First-principles data

Crystal & Space group & Functional & ⟨σ_abs⟩/V over the 700–1350 nm band for a small sphere in H₂O [μm² per μm³] & ⟨σ_abs⟩/V over the 400–700 nm band for a small sphere in H₂O [μm² per μm³] \\
\hline
Al2ScB6 & P6/mmm, no. 191 & r²SCAN & 6.8 & 22.1 \\
RuNbB & Pmma, no. 51 & r²SCAN & 2.85 & 7.6 \\